Computed values

r²SCAN run on orthorhombic Cu₃RhY₄ [No. 25] finished: mean Bader charge on yttrium atoms = 1.53 e, mean Bader charge on rhodium atoms = -1.92 e, mean Bader charge on copper atoms = -1.41 e
r2SCAN+rVV10 run on monoclinic Hg₂AgRbBr₆ [No. 15] finished: mean Bader charge on rubidium atoms = 0.84 e, mean Bader charge on silver atoms = 0.50 e, mean Bader charge on mercury atoms = 0.72 e, mean Bader charge on bromine atoms = -0.46 e
r2SCAN+rVV10 run on triclinic C₄H₁₀TeS₂Br₄ [No. 1] finished: mean Bader charge on carbon atoms = -0.14 e, mean Bader charge on hydrogen atoms = 0.09 e, mean Bader charge on tellurium atoms = 1.36 e, mean Bader charge on sulfur atoms = 0.05 e, mean Bader charge on bromine atoms = -0.46 e
r²SCAN run on orthorhombic In₃Nb₂Ti₃ [No. 71] finished: mean Bader charge on titanium atoms = 0.88 e, mean Bader charge on niobium atoms = 0.06 e, mean Bader charge on indium atoms = -0.92 e